Simulation summary

| crystal | system | theory | remark | RA_doped − RA_clean [fΩ m²] | specific resistance [fΩ m²] | mean electron reflection probability [%] | Landauer conductance per unit area [×10¹⁵ S/m²] |
|---|---|---|---|---|---|---|---|
| Σ3 (111) symmetric tilt grain boundary about the [1-10] axis in CsCl-type RuAl, with Mo substituting for Ru | areal solute density 1.62 atoms/nm² | LAK + Landauer transport | the same calculation in r2SCAN missed its lab check on pure metals' clean boundaries; may not be converged | 0.15 | 1.67 | 69.9 | 0.4176 |
| F solute at the fcc Ir Σ3 (112)[1-10] STGB | substitutional solute on the Ir site, 2.76 atoms nm⁻² | PBEsol + spin-orbit coupling + Landauer transport | the same calculation in r2SCAN missed its lab check on pure metals' clean boundaries; may not be converged | 0.123 | 0.724 | 57.9 | 0.7996 |
| Ru substituting for Co at the Σ3 (112)[1-10] symmetric tilt grain boundary in fluorite CoSi2 | 2.89 solute atoms per nm² | PBEsol + Landauer transport | the same calculation in r2SCAN missed its lab check on pure metals' clean boundaries; may not be converged | 0.14 | 1.74 | 58.7 | 0.3376 |
| Mn at the Σ9 (221)[1-10] symmetric tilt grain boundary in bcc Mo | substituting for Mo, 1.12 solute atoms per nm² | PBEsol + Landauer transport | the same calculation in r2SCAN missed its lab check on pure metals' clean boundaries; what a magnetic solute adds depends strongly on the functional; the functionals differ on the solute's moment; may not be converged; its magnetic state is unsure | -0.029 | 0.817 | 50.3 | 0.6155 |
| O solute at the Σ9 (114)[1-10] STGB in fcc Rh | interstitial site, solute coverage 3.26 atoms/nm² | PBEsol + Landauer transport | the same calculation in r2SCAN missed its lab check on pure metals' clean boundaries; may not be converged | 0.162 | 0.581 | 57.8 | 0.9941 |
| W-for-Sc substitution at the Σ3 (112)[1-10] STGB of L1₂-ordered Al<sub>3</sub>Sc | areal solute density 1.22 atoms/nm² | LAK + Landauer transport | the same calculation in r2SCAN missed its lab check on pure metals' clean boundaries; may not be converged | 0.26 | 2.04 | 53.3 | 0.2617 |
| H segregated at the fcc Al Σ5 (310)[001] symmetric tilt GB | interstitial site, solute coverage 3.96 atoms/nm² | r²SCAN + Landauer transport | this method missed its lab check on pure metals' clean boundaries; the solute changed the boundary's structure; may not be converged | 0.075 | 0.420 | 37.7 | 0.8965 |
| Sn replacing Ni at a (011) twin boundary in NiSi (MnP-type) | areal solute density 3.01 atoms/nm² | r²SCAN + Landauer transport | this method missed its lab check on pure metals' clean boundaries; the solute changed the boundary's structure; may not be converged | 0.41 | 2.25 | 55.9 | 0.2487 |
| Si solute at the Σ = 27 (115)[1-10] symmetrical tilt boundary in face-centred cubic Cu | substitutional solute on the Cu site, 1.0 atoms nm⁻² | LAK + Landauer transport | the same calculation in r2SCAN missed its lab check on pure metals' clean boundaries; may depend on the cell's size; may not be converged; the boundary changed form in its last relaxation | 0.047 | 0.171 | 16.2 | 0.9443 |
| Ta at the symmetric Σ9 (114)[1-10] tilt GB in W (bcc) | substitutional solute on the W site, 2.35 atoms nm⁻² | LAK + Landauer transport | the same calculation in r2SCAN missed its lab check on pure metals' clean boundaries; may not be converged | -0.060 | 1.49 | 53.2 | 0.3579 |
| Mo substituting for Al at the Σ5 (310)[001] symmetric tilt grain boundary in θ-CuAl2 | areal solute density 1.1 atoms/nm² | LAK + Landauer transport | the same calculation in r2SCAN missed its lab check on pure metals' clean boundaries; may include another fault beside the boundary; may not be converged | 0.285 | 0.809 | 42.4 | 0.5242 |
| Zn substituting for Ni at the Σ9 (221)[1-10] symmetric tilt grain boundary in CsCl-type NiAl | 4.06 solute atoms per nm² | r²SCAN + Landauer transport | this method missed its lab check on pure metals' clean boundaries; a lower structure may exist; may not be converged | -0.1 | 1.01 | 51.7 | 0.5113 |
| Ag solute at the (11-24)[1-100] STGB in hcp Ru | substitutional solute on the Ru site, 1.55 atoms nm⁻² | LAK + Landauer transport | the same calculation in r2SCAN missed its lab check on pure metals' clean boundaries; may not be converged | -0.060 | 0.689 | 54.9 | 0.7970 |
| Mn substituting for Ti at the (113) twin boundary in C54 TiSi<sub>2</sub> | 1.4 solute atoms nm⁻², cell setting with a shortest and c longest | r²SCAN + Landauer transport | this method missed its lab check on pure metals' clean boundaries; what a magnetic solute adds depends strongly on the functional; the functionals differ on the solute's moment; may not be converged | 0.16 | 1.83 | 52.4 | 0.2859 |